| compound | symmetry | system | theory | remark | result |
|---|---|---|---|---|---|
| tetragonal Cu4Bi | I4/m | - | PBEsol | - | ΔEf 0.2 eV/atom |
| trigonal LaYCu2O4 | P-3m1 | - | r2SCANh | - | calculated lowest direct band-gap energy E_dir 3.780 eV |
| tetragonal TiZrSn2As2 | P4mm | - | r2SCAN+D3(BJ)-ATM | - | ΔEf -0.5 eV/atom |
| monoclinic AgCNS | - | P = 8 GPa | PBEsol | - | min. optical phonon freq. at Γ (imag. as negative) 23.43 cm⁻¹; mean clamped-ion dielectric constant 6.545; n∞ (orientational average) 2.558 |
| TaW3Mo4 | Pmmm | +0.75% biaxial strain in the (100) plane | r2SCAN | without LO-TO splitting | highest phonon wavenumber at q = 0 (without LO–TO splitting) 261 cm⁻¹ |
| tetragonal FeCd2Ag | P4/mmm | - | HSE06 | doubtful | shear modulus (VRH average) 35.32 GPa; polycrystalline Young's modulus (Hill) 91.89 GPa; ν (Hill average) 0.301; vL (polycrystal) 3.743 km/s; polycrystalline transverse sound velocity 1.997 km/s; θD from the mean sound velocity 252.4 K |
| orthorhombic YPd | Cmcm | - | r2SCAN | without LO-TO splitting | highest phonon wavenumber at q = 0 (without LO–TO splitting) 169 cm⁻¹ |
| rhombohedral Re4S4Te3Se | R3m | (0001)-plane biaxial strain: +1%, cell clamped out of plane | rev-vdW-DF2 | - | calculated band gap 0.0 eV |
| orthorhombic CrIr5 | Cmmm | same cell size and shape as CrCu5 | HSEsol | - | DOS within ~0.2 eV of EF 0.532 states/eV per atom |
| cubic Ca4Po3Te | Pm-3m | (001)-plane biaxial strain: +3.6%, cell clamped out of plane | AK13 | - | mean clamped-ion dielectric constant 5.810; n∞ (orientational average) 2.410 |
| orthorhombic K2TlCl3 | Immm | +1% equibiaxial strain in (100) | DSH | - | calculated lowest direct band-gap energy E_dir 6.648 eV |
| monoclinic ZnGa2Te2Se2 | C2 | - | LDA | - | highest phonon frequency at q = 0 for the cell used in the calculation 240.3 cm⁻¹ |
| monoclinic Ta2VCo2Ru | C2/m | - | HSE06 | - | DOS within ~0.2 eV of EF 0.673 states/eV per atom; shear modulus (VRH average) 109.3 GPa; polycrystalline Young's modulus (Hill) 288.3 GPa; ν (Hill average) 0.319; vL (polycrystal) 5.643 km/s; polycrystalline transverse sound velocity 2.911 km/s |
| hexagonal MoN | P63/mmc | +2.4% equibiaxial strain in (10-10) | PBEsol | - | DOS within ~0.2 eV of EF 0.405 states/eV per atom; E_strain 27.55 meV per atom; average in-plane stress (tensile positive) 17.89 GPa |
| tetragonal In2GaP2As | I-4m2 | +1.5% equibiaxial strain in (001) | PBEsol | - | E_strain 3.062 meV per atom; average in-plane stress (tensile positive) 1.351 GPa |
| orthorhombic MgCd2ZnO4 | Imma | - | r2SCAN+rVV10 | - | reciprocal of the direction-averaged inverse hole effective mass 0.770 m₀ |